Computed values

r2SCAN+U run on Mn₂V₃O₈ (C2/m) finished: mean free path at which the normalized cumulative κph reaches 0.5 at 300 K in r²SCAN+U BTE calculations = 28.8 nm, four-phonon scattering fraction for heat-carrying modes at 300 K from the Boltzmann transport equation with r2SCAN+U = 6.9 %, r2SCAN+U lattice thermal conductivity at 300 K for a grain size of 50 nm, normalized to the bulk value = 61.5 %